| crystal | space group | system | theory | remark | result |
|---|---|---|---|---|---|
| IGZO (ZnInGaO$_4$) | No. 160 | O-site N, ordered model, (3 Ga + 1 Zn)-coordinated O site, neutral, 1 unpaired electron, 1e20 defects/cm³ | HSE06 (partly with r²SCAN force constants) + T-matrix and Boltzmann transport | the same calculation in r2SCAN missed its lab check; leaves out scattering by the defect's spin or reorientation; the real, disordered material conducts heat much less well | defect contribution to the mean phonon scattering rate at 2 THz 0.52 ns⁻¹ |
| alpha-Ga2O3 | R-3c | As on O's site, charge +5, As relaxed off the site, like an interstitial beside a vacancy, no free-carrier scattering, 1e20 defects/cm³ | HSE06 (partly with r²SCAN force constants) + T-matrix and Boltzmann transport | the same calculation in r2SCAN missed its lab check on dopants that give free carriers; the defect's scattering is probably a little low; rough, as a distortion around the defect is nearly unstable | defect contribution to the mean phonon scattering rate at 1.5 THz 300 ns⁻¹; defect contribution to the mean phonon scattering rate at 2 THz 190 ns⁻¹; defect contribution to the mean phonon scattering rate at 3 THz 350 ns⁻¹; defect contribution to the mean phonon scattering rate at 4 THz 260 ns⁻¹; defect contribution to the mean phonon scattering rate at 6 THz 270 ns⁻¹; defect contribution to the mean phonon scattering rate at 8 THz 280 ns⁻¹ |
| zinc telluride (ZnTe) | - | Te-site Sn, charge -2, no free-carrier scattering, 1e20 defects/cm³ | HSE06 (partly with r²SCAN force constants) + T-matrix and Boltzmann transport | the same calculation in r2SCAN missed its lab check on dopants that give free carriers; the defect's scattering is probably a little low; the change in the bonds probably reaches beyond the atoms calculated | defect contribution to the mean phonon scattering rate at 0.5 THz 0.078 ns⁻¹; defect contribution to the mean phonon scattering rate at 1 THz 3.2 ns⁻¹; defect contribution to the mean phonon scattering rate at 1.5 THz 79 ns⁻¹; defect contribution to the mean phonon scattering rate at 2 THz 54 ns⁻¹ |
| 3C-carborundum | - | C-site Mg, neutral, Mg relaxed off the site, like an interstitial beside a vacancy, 1e20 defects/cm³ | r²SCAN + T-matrix and Boltzmann transport | this method missed its lab check | defect contribution to the mean phonon scattering rate at 2 THz 0.75 ns⁻¹; defect contribution to the mean phonon scattering rate at 3 THz 5.4 ns⁻¹; defect contribution to the mean phonon scattering rate at 4 THz 33 ns⁻¹; defect contribution to the mean phonon scattering rate at 6 THz 310 ns⁻¹; defect contribution to the mean phonon scattering rate at 8 THz 230 ns⁻¹; defect contribution to the mean phonon scattering rate at 12 THz 210 ns⁻¹ |
| gallium monoarsenide (GaAs) | - | Si interstitial defect, neutral, 1e20 defects/cm³ | r²SCAN + T-matrix and Boltzmann transport | this method missed its lab check; its structure depends on the supercell's size | defect contribution to the mean phonon scattering rate at 0.5 THz 1.0 ns⁻¹; defect contribution to the mean phonon scattering rate at 1 THz 110 ns⁻¹; defect contribution to the mean phonon scattering rate at 1.5 THz 59 ns⁻¹; defect contribution to the mean phonon scattering rate at 2 THz 86 ns⁻¹; defect contribution to the mean phonon scattering rate at 3 THz 79 ns⁻¹; defect contribution to the mean phonon scattering rate at 4 THz 36 ns⁻¹ |